We ran HISS on AgSn4 (space group Ccce) and found that its calculated VBM–CBM gap is 0.0 eV.
When Pb2Si3O8 (space group C2/m) is calculated with HSE06 hybrid DFT, the calculated VBM–CBM gap is 4.5 eV.